Calculated properties

Calculations on an O atom (bonded to 1 In and 2 Zn; 3.90 Å from the defect) at interstitial H (charge -1; as H on metal; nearest metals Zn at 1.6 Å, In at 2.5 Å, Zn at 2.7 Å, Zn at 3.0 Å and In at 3.1 Å) in amorphous InGaZnO4 of low density (4.75 g/cm³) with r²SCAN (remark: not checked against measurements; a learned potential made the glass; usually not the lowest form at this charge; includes a lasting rearrangement of the glass; without the cell's charged background, about 0.2 eV higher per unit of positive charge; with the core hole its sign may differ) yield an initial-state O 1s core-level binding energy shift relative to the O average in the defect-free film of -0.70 eV and an initial-state O 1s core-level shift (CLS) from the same atom's binding energy in the pristine structure of -0.26 eV.